Computed values

diamond cubic Si, substitutional nickel, charge state -1, total spin 1/2, point group approx. Cs by PBEsol on HSE06 geometries (remark: not the lowest state that a search found; the ground state is unsure) → total net spin on nickel atoms 0.28 electrons, total net spin on silicon atoms 0.71 electrons